## surface of dried amorphous SiO$_{2}$, with exposed Si atoms under strain and 1.4 free OH per square nanometre, C atom (in C7H5CoO2; bonded to O and Co) of reacted CoCp(CO)2 (inserted into a surface Si-O bond), coverage 0.69 per nm²
r2SCAN+rVV10 results
remark: one small patch, and a learned potential made the glass; the surface is metastable, as it has a lower form; other products may be lower
bond length C-O: 1.15 Å
bond length C-Co: 1.71 Å
height above the adsorbate-free surface's top heavy atom: 0.6 Å